Simulation summary

- SrNiRuGe₂ (I4̄m2, No. 119), +3% biaxial strain in the (001) plane: HSE06 density of states within about 0.2 eV of the Fermi level 0.315 states/eV per atom, energy relative to the unstrained cell 18.70 meV/atom, mean in-plane stress, positive in tension 5.193 GPa
- hexagonal tungsten carbide, +2.4% uniaxial strain along [0001], other dimensions held: HSE06 density of states within about 0.2 eV of the Fermi level 0.076 states/eV per atom, energy relative to the unstrained cell 18.66 meV/atom, uniaxial stress, positive in tension 23.79 GPa
- TiCu2Ir (Pmm2): TM density of states within about 0.2 eV of the Fermi level 0.542 states/eV per atom, mean Fermi velocity 3.482 10⁵ m/s
- ZrGeSb (P4/nmm, No. 129), +2% uniaxial strain along [001], other dimensions held: r²SCAN+SOC density of states within about 0.2 eV of the Fermi level 0.337 states/eV per atom, energy relative to the unstrained cell 5.416 meV/atom, uniaxial stress, positive in tension 3.996 GPa